DFT (LDA) run on ruthenium monosilicide (space group Fm-3m), pressure: 4.5 GPa (remark: doubtful: it includes the strain energy of another functional's geometry) finished: enthalpy relative to the P213 phase = 719.7 meV per atom